Sr2SiSe2S2 (P21/m); r2SCAN+rVV10; RMS atomic displacement (Se, a axis, 298 K) 0.112 Å; Se rms displacement from equilibrium along b, ⟨u_b²⟩^(1/2), at 298 K 0.156 Å; rms thermal displacement of Se atoms parallel to c at 298 K 0.097 Å; RMS atomic displacement (S, a axis, 298 K) 0.111 Å; S rms displacement from equilibrium along b, ⟨u_b²⟩^(1/2), at 298 K 0.094 Å; rms thermal displacement of S atoms parallel to c at 298 K 0.114 Å
CaPtIn2 (Cmcm); DFT-r2SCAN; RMS atomic displacement (In, a axis, 298 K) 0.091 Å; In rms displacement from equilibrium along b, ⟨u_b²⟩^(1/2), at 298 K 0.098 Å; rms thermal displacement of In atoms parallel to c at 298 K 0.085 Å
NbNiB2 (Pnma); DFT-r2SCAN; RMS atomic displacement (B, a axis, 298 K) 0.063 Å; B rms displacement from equilibrium along b, ⟨u_b²⟩^(1/2), at 298 K 0.060 Å; rms thermal displacement of B atoms parallel to c at 298 K 0.063 Å
GeB4O7 (Pmn21); DFT-r2SCAN; RMS atomic displacement (Ge, a axis, 298 K) 0.072 Å; Ge rms displacement from equilibrium along b, ⟨u_b²⟩^(1/2), at 298 K 0.081 Å; rms thermal displacement of Ge atoms parallel to c at 298 K 0.068 Å; RMS atomic displacement (B, a axis, 298 K) 0.059 Å; B rms displacement from equilibrium along b, ⟨u_b²⟩^(1/2), at 298 K 0.059 Å; rms thermal displacement of B atoms parallel to c at 298 K 0.058 Å
BiNiTaO<sub>6</sub> (P4<sub>2</sub>nm, No. 102); r2SCAN+U; rms thermal displacement of O atoms parallel to c at 298 K 0.071 Å; u<sub>rms</sub> of O perpendicular to c at 298 K 0.083 Å
KGdW2O8 (C2/c); DFT-r2SCAN; RMS atomic displacement (W, a axis, 298 K) 0.069 Å; W rms displacement from equilibrium along b, ⟨u_b²⟩^(1/2), at 298 K 0.066 Å; rms thermal displacement of W atoms parallel to c at 298 K 0.068 Å; RMS atomic displacement (O, a axis, 298 K) 0.095 Å; O rms displacement from equilibrium along b, ⟨u_b²⟩^(1/2), at 298 K 0.091 Å; rms thermal displacement of O atoms parallel to c at 298 K 0.093 Å
ordered Hf<sub>0.5</sub>Zr<sub>0.5</sub>RhSb (R3m, No. 160); DFT-r2SCAN; rms thermal displacement of Sb atoms parallel to c at 298 K 0.063 Å; u<sub>rms</sub> of Sb perpendicular to c at 298 K 0.063 Å
RbAgThSe3 (Cmcm); r2SCAN+rVV10; RMS atomic displacement (Th, a axis, 298 K) 0.078 Å; Th rms displacement from equilibrium along b, ⟨u_b²⟩^(1/2), at 298 K 0.113 Å; rms thermal displacement of Th atoms parallel to c at 298 K 0.084 Å; RMS atomic displacement (Se, a axis, 298 K) 0.101 Å; Se rms displacement from equilibrium along b, ⟨u_b²⟩^(1/2), at 298 K 0.114 Å; rms thermal displacement of Se atoms parallel to c at 298 K 0.105 Å
MnSc2SnO6 (R3); r2SCAN+U; rms thermal displacement of O atoms parallel to c at 298 K 0.079 Å; u<sub>rms</sub> of O perpendicular to c at 298 K 0.073 Å
Cd<sub>2</sub>P<sub>3</sub>I (C2/c, No. 15); DFT-r2SCAN; RMS atomic displacement (I, a axis, 298 K) 0.108 Å; I rms displacement from equilibrium along b, ⟨u_b²⟩^(1/2), at 298 K 0.098 Å; rms thermal displacement of I atoms parallel to c at 298 K 0.168 Å
CaY<sub>2</sub>Ge<sub>4</sub>O<sub>12</sub> (Cmme, No. 67); DFT-r2SCAN; RMS atomic displacement (Ca, a axis, 298 K) 0.069 Å; Ca rms displacement from equilibrium along b, ⟨u_b²⟩^(1/2), at 298 K 0.123 Å; rms thermal displacement of Ca atoms parallel to c at 298 K 0.090 Å; RMS atomic displacement (Y, a axis, 298 K) 0.088 Å; Y rms displacement from equilibrium along b, ⟨u_b²⟩^(1/2), at 298 K 0.064 Å; rms thermal displacement of Y atoms parallel to c at 298 K 0.074 Å
Cr<sub>2</sub>ZrS<sub>4</sub> (C2/m, No. 12); DFT-r2SCAN; RMS atomic displacement (S, a axis, 298 K) 0.083 Å; S rms displacement from equilibrium along b, ⟨u_b²⟩^(1/2), at 298 K 0.081 Å; rms thermal displacement of S atoms parallel to c at 298 K 0.081 Å
DyCo(CN)<sub>6</sub>·4H<sub>2</sub>O (Cmcm, No. 63); r2SCAN+rVV10; RMS atomic displacement (C, a axis, 298 K) 0.116 Å; C rms displacement from equilibrium along b, ⟨u_b²⟩^(1/2), at 298 K 0.119 Å; rms thermal displacement of C atoms parallel to c at 298 K 0.111 Å; RMS atomic displacement (O, a axis, 298 K) 0.162 Å; O rms displacement from equilibrium along b, ⟨u_b²⟩^(1/2), at 298 K 0.182 Å; rms thermal displacement of O atoms parallel to c at 298 K 0.144 Å
Ba<sub>4</sub>Ga<sub>4</sub>SnSe<sub>12</sub> (P-42<sub>1</sub>c, No. 114); r2SCAN+rVV10; rms thermal displacement of Ba atoms parallel to c at 298 K 0.115 Å; u<sub>rms</sub> of Ba perpendicular to c at 298 K 0.129 Å; rms thermal displacement of Ga atoms parallel to c at 298 K 0.102 Å; u<sub>rms</sub> of Ga perpendicular to c at 298 K 0.114 Å; rms thermal displacement of Sn atoms parallel to c at 298 K 0.106 Å; u<sub>rms</sub> of Sn perpendicular to c at 298 K 0.113 Å
Zn2SiO5 (Imm2); DFT-r2SCAN; RMS atomic displacement (Zn, a axis, 298 K) 0.091 Å; Zn rms displacement from equilibrium along b, ⟨u_b²⟩^(1/2), at 298 K 0.091 Å; rms thermal displacement of Zn atoms parallel to c at 298 K 0.093 Å; RMS atomic displacement (Si, a axis, 298 K) 0.082 Å; Si rms displacement from equilibrium along b, ⟨u_b²⟩^(1/2), at 298 K 0.075 Å; rms thermal displacement of Si atoms parallel to c at 298 K 0.076 Å
TiNiTeO6 (P-31c); r2SCAN+U; rms thermal displacement of O atoms parallel to c at 298 K 0.075 Å; u<sub>rms</sub> of O perpendicular to c at 298 K 0.072 Å